{"compound": "wurtzite GaN", "space_group": "P63mc", "system": "P on N's site next to interstitial N, charge 0, spin 1/2, about Cs symmetry", "method": "HSE06", "spin population summed over all Ga atoms [electrons]": 0.07, "spin population summed over all N atoms [electrons]": 0.33, "spin population summed over all P atoms [electrons]": 0.60}